hybrid DFT (HSE06) predicts that Ba8Cu3Au3Zn2 in P1 (remark: doubtful: it includes the strain energy of another functional's geometry) has an energy relative to the Fmm2 order with 100% unlike pairs of 3.639 meV/atom.